When the (102) facet of tetragonal cesium cadmium arsenide (CsCd4As3) (P4/mmm) (Cd termination above Cd and As, from the bulk band edges) is calculated with HSE06, the IP is 4.08 eV.